At the DFT-r2SCAN level, PtCa2N2 in No. 139 (remark: without LO-TO splitting) shows a highest Γ-point phonon frequency of 760 cm-1.
At the r2SCAN+rVV10 level, AuAgS2 in No. 12 (remark: without LO-TO splitting) shows a highest Γ-point phonon frequency of 326 cm-1.